Computed values

orthorhombic Zr4IrPt3Au4 (010) [Amm2, no. 38] | DFT-LDA | surface energy 1.7 J/m²
HfZrAgH3 [P4/nmm], (001) surface | r2SCAN meta-GGA | surface energy 1.3 J/m²
triclinic LiGaSiTeS3 (100) [P1, no. 1] | r2SCAN meta-GGA (remark: may be polar) | surface energy 0.5 J/m²
orthorhombic Cu3Sn (001) [Cmcm, no. 63] | r2SCAN meta-GGA | surface energy 1.0 J/m²
orthorhombic Pd4SnSb3 (013) [Imm2, no. 44] | r2SCAN meta-GGA | surface energy 0.9 J/m²
cubic CsBeVO4 (110) [F-43m, no. 216] | r2SCAN meta-GGA | surface energy 0.5 J/m²
B33 HfPt (111) | r2SCAN meta-GGA | surface energy 1.7 J/m²
orthorhombic AcSCl (011) [Pnma, no. 62] | r2SCAN+rVV10 | surface energy 0.5 J/m²